Task: estimate the optB88-vdW//rev-vdW-DF2 result for the splitting of surface-bound H2O into surface-bound OH and H on the iridium (111) surface already carrying 1.9 cyclopentadienyl ligands per square nanometer (slab area 1.61 × 10⁻¹⁴ cm² per cell) (remark: the same calculation in rev-vdW-DF2 missed its lab check on clean surfaces' barriers; the layer has a lower arrangement that the search missed; counts from the reactant's rearranged layer; the top may be too high, as its layer is in a higher form than the reactant's; it binds differently on the clean surface; the clean surface's cell may differ in width).
Answer: ΔETS relative to the clean surface (gas-phase reference for both) 0.07 eV

Task: estimate the rev-vdW-DF2 result for the splitting of N2H4* into 2 NH2* on the molybdenum (321) facet bearing an acetylacetonate (acac) adlayer of 1.8 ligands per nm² (1.67 nm² cell, acac: acetylacetonate) (remark: this method missed its lab check on clean surfaces' barriers; the layer has a lower arrangement that the search missed; the clean surface's cell may differ in width).
Answer: ΔETS relative to the clean surface (gas-phase reference for both) 0.11 eV

Task: estimate the RPBE//rev-vdW-DF2 result for the reaction Rh(acac)(cod)* → Rh(cyclo[CCH2CH2CHCHCH2CH2CH])(acac)* + H* on Rh(211) precovered with 11.2 B per nm² (1.78 nm² cell, acac: acetylacetonate, cod: 1,5-cyclooctadiene) (remark: the clean surface was searched harder than the layer; it binds differently on the clean surface).
Answer: ΔETS relative to the clean surface (gas-phase reference for both) 1.04 eV